DFT results

[ωB97X-D3(BJ)] gaseous CrF5⁻, triplet, anion of: chromium pentafluoride: net atomic charge of chromium in the Hirshfeld scheme = 0.68 e, lowest net atomic charge on F from Hirshfeld population analysis = -0.41 e, most positive Hirshfeld charge on a single F atom = -0.29 e, Hirshfeld spin on Cr = 1.85, min. Hirshfeld spin on one F atom = 0.01, highest F Hirshfeld spin population = 0.07